Nb incorporated on the Ga sublattice in cubic Ga7AlAs8 (F-43m) (ordered alloy, Wyckoff position 4a, coordinated by 4 As at an average distance of 2.46 Å) was studied in r²SCAN, where its Nb–As nearest-neighbour bond length for charge +2 equals 2.48 Å, its distance of the Nb atom from the lattice site, charge +2 equals 0.11 Å, its Nb–As nearest-neighbour bond length for charge +1 equals 2.53 Å, its distance of the Nb atom from the lattice site, charge +1 equals 0.08 Å, its Nb–As nearest-neighbour bond length for charge 0 equals 2.54 Å and its distance of the Nb atom from the lattice site, charge 0 equals 0.04 Å.